At the r2SCAN+rVV10 level, N-adsorbed NiSi(010) (3.5 atoms/nm² on the bare surface, Pnma setting with b shortest) (periodic surface cell, 1.13 nm² in area) (remark: a rebuilt layer, which a real surface needn't reach; from a provisional projection; the starting surface has a lower form) shows a pre-modification mean ICOHP of the back bonds to Ni that survive, at surface Si that becomes bonded to 2 added N of -2.08 eV and a mean ICOHP of the intact Si–Ni back bonds after modification, for surface Si bonded to 2 added N of -1.74 eV.